Computed values

Task: estimate the rev-vdW-DF2 on r2SCAN+rVV10 geometries result for the reaction Al-O + CH3OH → Al-OCH3 + H-O of one molecule with one Al-O bond in amorphous Al₂O₃ network (at one 1.73 Å bond picked for a low transition state, with the attacked Al bonded to 4 O, and the leaving O to 3 Al at angles of 127° and 134° to the bond) (remark: not checked against measurements; a learned potential made the glass; other bonds change too; the search is unsure in glasses with a metal; includes a lasting rearrangement of the glass).
Answer: encounter complex energy relative to the infinitely separated molecule and glass 1.24 eV

Task: estimate the r2SCAN+rVV10 result for XeF₂ adsorbed on the clean, buckled-dimer Si(100)-p(2×2) surface (coverage 0.85 per nm², reacted: split into Xe (unbound) and 2 × F (on Si), 2 Xe-F bonds opened).
Answer: nonlocal dispersion contribution to the adsorption energy -0.16 eV

Q: What does r2SCAN+rVV10//rev-vdW-DF2 give for HBr(ads) on Al₃Ta(110) with Al termination (remark: the same calculation in rev-vdW-DF2 missed its lab check)?
A: The adsorption energy, with more negative values meaning stronger binding is -0.30 eV.

Task: estimate the r2SCAN ΔSCF on r2SCAN+rVV10 geometries result for a Cl atom (bonded to Al and 2 Ni of the surface) of reacted SiHCl3 (split into Cl2HSi (on Ni) and Cl (on Al and Ni)) on bare NiAl(110) (coverage 1.08 per nm²) (remark: its lab check passed, but had no case like this; other products may be lower).
Answer: Fermi-referenced Cl 2p3/2 XPS binding energy calibrated to a single measured peak 198.89 eV

Task: estimate the transition-state theory on RPBE//r2SCAN+rVV10 result for the reaction CH3* + H* → CH4(g) (recombinative desorption) at two bonded surface atoms (Ga-CH3 and As-H) on otherwise clean GaAs(111)A-2×2 (1.66 nm² cell) (remark: r2SCAN+rVV10 missed its lab check on barriers; a higher saddle may lie on the way).
Answer: decadic logarithm of the kinetic constant for passing over the barrier, k in s⁻¹, at 400 °C 2.7, decadic logarithm of the kinetic constant for passing over the barrier, k in s⁻¹, at 550 °C 4.6 and decadic logarithm of the kinetic constant for passing over the barrier, k in s⁻¹, at 700 °C 5.9

Task: estimate the DFT-r2SCAN result for Hf₀.₇₅Zr₀.₂₅O₂ (polar orthorhombic Pca2₁) doped with Sc on 6.25% of the cation sublattice and charge-balanced by vacancies on 1.56% of O sites (stress-free, one quasi-random Hf23Zr7Sc2O63 cell, single domain, axis 1 the long one and 3 along the polarization as counted from fluorite) (remark: not checked against measurements).
Answer: piezoelectric coefficient d33 -1.4 pm/V, piezoelectric coefficient d31 -3.1 pm/V, piezoelectric coefficient d32 -2.0 pm/V, piezoelectric coefficient d15 -2.9 pm/V, piezoelectric coefficient d24 7.2 pm/V and d33,f of a substrate-clamped film along the c axis -2.87 pm/V

Q: What does ωB97M-V/SMD//B3LYP-D4 give for the reaction of Si(OH)₃-OPO(OH)₂ (phosphosilicate glass model cluster) with H₃PO₄ in water to break the Si–O bond (3 further explicit waters, etchant at 1 mol/L, associative path) (remark: this method missed its lab check)?
A: The E_elec(RC) rel. to isolated reactants is -78.0 kJ mol⁻¹, the electronic energy ΔE of the first TS (formation of the silicon-oxygen bond) with the isolated reactants as zero is -56.1 kJ mol⁻¹, the electronic energy of the intermediate (IM, adduct) relative to the separated-reactant asymptote is -58.6 kJ mol⁻¹, the relative electronic energy of TS2 (Si-O scission, separated reactants as zero) is -48.6 kJ mol⁻¹ and the electronic energy of the product complex relative to the isolated reactants is -74.4 kJ mol⁻¹.

Task: estimate the DFT-HSE06 result for Pca2₁ Hf₀.₅Zr₀.₅O₂ with 18.8% Ce on the cation sites (stress-free, one quasi-random Hf13Zr13Ce6O64 cell, single domain, axis 1 the long one and 3 along the polarization as counted from fluorite) (remark: not checked against measurements).
Answer: C44 83 GPa, C55 68 GPa and C66 103 GPa

Q: What does HSE06 on r2SCAN geometries give for the P63mc phase of ZnO incorporating 1.2×10²¹ Sb atoms per cm³ in place of 2.78% of its Zn atoms (periodic array of neutral dopants, at the undoped r2SCAN lattice, site symmetry 3m, no spin-orbit coupling) (remark: not checked against measurements; another form is close in energy, and other methods may prefer it)?
A: The impurity scattering potential for electrons (rms matrix element times cell volume) at q = 0.60 Å⁻¹ and 1.05 eV from the conduction band edge is 110 eV Å³.

Q: What does r2SCAN+rVV10//rev-vdW-DF2 give for bond scission in CCCCC* to give CCCC* and a carbon adatom on the Si-terminated IrSi(011) facet (axes ordered b < a < c) (remark: not checked against measurements)?
A: The reaction energy with each species adsorbed separately is 0.87 eV.

Q: What does ωB97X-D3(BJ) give for gaseous HfCl3(OMe) (name: trichloro(methoxo)hafnium)?
A: The ZPVE is 1.237 eV.

Task: estimate the DFT-r2SCAN result for a C dopant on a Hf site in monoclinic HfO₂ (charge -4, C relaxed off the site, like an interstitial beside a vacancy).
Answer: distance r(C–O) to the nearest O (counting atoms neighbouring C or its initial position) 1.46 Å, C–O stretching force constant for the nearest O among the neighbors of C and of its initial site 9.7 eV/Å², C–O distance for the 2nd nearest O atom among the neighbors of C and of its initial site 1.46 Å, C–O stretching force constant for the 2nd nearest O atom among the neighbors of C and of its initial site 11.3 eV/Å², distance r(C–Hf) to the nearest Hf (counting atoms neighbouring C or its initial position) 2.20 Å and C–Hf stretching force constant for the nearest Hf among the neighbors of C and of its initial site 11.3 eV/Å²

Task: estimate the HISS result for Ag on Ga's site in beta-Ga2O3 in C2/m (on the Ga site with 6 O neighbours at a mean 2.00 Å, net spin 2 μB at charge 0 and 1 μB at charge -1) (remark: such values missed their lab check).
Answer: E(q = 0, Req of q = -1) − E(q = 0, Req of q = 0) 1.08 eV, Huang–Rhys S of the final charge state 0 after a vertical transition at the geometry of charge state -1 22, effective vibrational quantum ħΩ at charge 0 along the generalized coordinate Q between charge states 0 and -1 43 meV, E(q = -1, Req of q = 0) − E(q = -1, Req of q = -1) 1.14 eV, Huang–Rhys S of the final charge state -1 after a vertical transition at the geometry of charge state 0 26 and effective vibrational quantum ħΩ at charge -1 along the generalized coordinate Q between charge states 0 and -1 38 meV

Task: estimate the HSE06 on r2SCAN geometries result for an O atom (bonded to 3 In and 1 Zn; 3.82 Å from the defect) at an O vacancy holding one H (charge +1; as H on metal; the missing O was bonded to 2 In, 1 Ga and 1 Zn; nearest metals Ga at 2.0 Å, In at 2.3 Å, In at 2.5 Å, Zn at 2.5 Å and In at 3.4 Å) in amorphous phase of In-Ga-Zn-O with 5:1:3 cation stoichiometry (remark: such values missed their lab check; a learned potential made the glass).
Answer: ¹⁷O quadrupole coupling constant (C_Q) 3.96 MHz

Q: What does ωB97M-V//ωB97X-D3(BJ) give for the MoH(CO)₂⁻ + CO channel of dissociative attachment to MoH(CO)₃ in the gas phase (remark: not checked against measurements; a ground state's spin is unsure)?
A: The thermochemical threshold at 0 K is -0.15 eV.

Task: estimate the transition-state theory on ωB97M-V//r2SCAN+rVV10 result for the reaction NH2* + HCOOH → O2CH* + NH3 on amorphous Si3N4 with 4.3 NH2 and 4.3 NH per nm² (1.16 nm² cell, gas at 10 Pa) (remark: r2SCAN+rVV10 missed its lab check on sticking probabilities; its edge-sharing tetrahedra may be unusually reactive; one patch of a glass that a learned potential made; the slab has a lower form).
Answer: Arrhenius activation energy of the reaction from the adsorbed state at 250 °C 0.91 eV, log10 k_fwd (k_fwd in s⁻¹, adsorbed reactant) at 250 °C 4.8, log10 of the reverse rate constant in s⁻¹ at 250 °C 4.6 and lg of the reactive collision probability at the surface at 250 °C -4.6

Q: What does harmonic transition-state theory on r2SCAN+rVV10//rev-vdW-DF2 give for the reaction PH3* → PH2* + H* on Si-terminated tetragonal MoSi2(112) (remark: the same calculation in rev-vdW-DF2 missed its lab check on barriers; the saddle has no imaginary mode on a rigid slab)?
A: The base-10 logarithm of the forward reaction rate constant in s⁻¹ at 200 °C is 8.8, the base-10 logarithm of the forward reaction rate constant in s⁻¹ at 300 °C is 9.2, the base-10 logarithm of the forward reaction rate constant in s⁻¹ at 400 °C is 9.5, the log10 of the backward rate constant in site⁻¹ s⁻¹ at 300 °C and unit coverages is 1.4 and the log10 of the reactive uptake coefficient per gas-surface collision at T = 300 °C is -0.3.

Task: estimate the DFT-r2SCAN result for an O atom (bonded to 3 In and 1 Zn at 2.08 to 2.25 Å) in amorphous phase of In-Ga-Zn-O with 4:2:3 cation stoichiometry (defect-free, quenched sample 5) (remark: such values missed their lab check; a learned potential made the glass).
Answer: ¹⁷O quadrupole coupling constant (C_Q) 2.06 MHz and electric field gradient asymmetry parameter 0.66

Q: What does DFT (LDA) give for zb-Al₀.₆₇Sc₀.₃₃N:Y with Y on 12.5% of cation sites (stress-free, one quasi-random Al26Sc16Y6N48 cell) (remark: not checked against measurements)?
A: The relative energy with respect to the wurtzite phase is 150.5 meV per formula unit.

Q: What does DFT-r2SCAN give for the fcc Rh(111) / 4 atomic planes of CsCl-type NiAl(110) / fcc Rh(111) junction (listed from the bottom up, matched at 13:7:13 surface cells, strained by up to 1%, close-packed rows parallel, the two leads twinned) (remark: an idealized interface)?
A: The interface spacing between the bottom Rh and NiAl is 2.13 Å, the smallest rhodium-aluminum distance between the lower Rh and the NiAl is 2.45 Å and the smallest rhodium-nickel distance between the lower Rh and the NiAl is 2.54 Å.

Q: What does HSE06 (partly with r2SCAN force constants) + T-matrix and Boltzmann transport give for a Li dopant on an In site in zinc-blende InP in #216 (charge -2, no free-carrier scattering, 1e20 defects/cm³) (remark: the same calculation in r2SCAN missed its lab check on dopants that give free carriers; the change in the bonds probably reaches beyond the atoms calculated)?
A: The lattice thermal conductivity κL at 300 K in the mass-only approximation for defect scattering is 36.2 W/m-K.

Q: What does rev-vdW-DF2 give for splitting of chemisorbed SiH₂F into adsorbed SiH₂ and a fluorine adatom on Si-terminated TaSi₂(101̄2) (remark: not checked against measurements)?
A: The reaction energy with each species adsorbed separately is -0.08 eV.

Task: estimate the DFT-PBEsol result for antipolar orthorhombic Hf₀.₅Zr₀.₅O₂ (Pbca) with 3.12 cat.% Y, 3.12 cat.% Ga and charge-compensating oxygen vacancies (1.56% of O sites) (stress-free, one quasi-random Hf15Zr15YGaO63 cell) (remark: not checked against measurements).
Answer: shortest cell edge in the pseudocubic setting 5.013 Å, intermediate edge length of the pseudocubic cell 5.071 Å and long-axis lattice parameter of the pseudocubic cell 5.228 Å

Task: estimate the r2SCAN with HSE06 band edges result for an Ir dopant on a Ge site in zinc-blende Ge₀.₅Si₀.₅.
Answer: highest thermodynamically stable charge state 1 e and minimum stable charge state -1 e